DFT results

Compound & Space group & Case & Functional & Remark & Surface energy [J/m2] \\
\hline
tetragonal ScHf2Si2 (100) & P4/mbm, no. 127 & 7.0 Å film & PBEsol & - & 2.28 \\
cubic Mg2Ge (110) & - & 9.0 Å film & HISS & doubtful: it includes the strain energy of another functional's geometry & 0.84 \\
monoclinic Rh6CoPt2 (100) & C2/m, no. 12 & 10.8 Å film & MACE-MPA-0 (machine-learned potential) & - & 2.48 \\
tetragonal Fe3Co3Ni (110) & I4mm, no. 107 & 3.5 Å film & PBEsol & - & 2.79 \\
CoNiCu & P4mm & (110) surface, 6.9 Å film & r2SCAN & - & 2.20 \\
tetragonal Tl2HgSiSe4 (001) & I-42m, no. 121 & 13.4 Å film & MACE-MPA-0 (machine-learned potential) & - & 0.36 \\
tetragonal Ca3W2N6 (101) & I4/mmm, no. 139 & 7.6 Å film & PBEsol & - & 1.07 \\
trigonal BaCaZn2Ge2 (11-20) & P-3m1, no. 164 & 8.7 Å film & PBEsol & - & 0.84 \\
rhombohedral PdNi3 (11-20) & R-3m, no. 166 & 7.7 Å film & HSE06 & doubtful: it includes the strain energy of another functional's geometry & 1.53 \\
orthorhombic MgNiO3 (001) & Pnma, no. 62 & 9.7 Å film & r2SCAN & - & 1.66 \\
orthorhombic ZrNb2VN4 (100) & Imm2, no. 44 & 4.5 Å film & r2SCAN & - & 2.61 \\
Ta2NbGe2 & P4/mbm & (100) surface, 6.8 Å film & SevenNet-0 (machine-learned potential) & - & 2.20 \\
orthorhombic ZrTiPt2Si2 (010) & Pmc21, no. 26 & 7.4 Å film & rev-vdW-DF2 & doubtful: it includes the strain energy of another functional's geometry & 2.45 \\
tetragonal RhCo2 (001) & P4/nmm, no. 129 & 10.4 Å film & HSE06 & doubtful: it includes the strain energy of another functional's geometry & 1.85 \\
tetragonal Hf5Rh4Cu (110) & P4/mmm, no. 123 & 4.6 Å film & PET-MAD-S 1.6 (machine-learned potential) & - & 1.65 \\
tetragonal TaRuCu2 (100) & I4/mmm, no. 139 & 5.4 Å film & N12 & doubtful: it includes the strain energy of another functional's geometry & 2.76 \\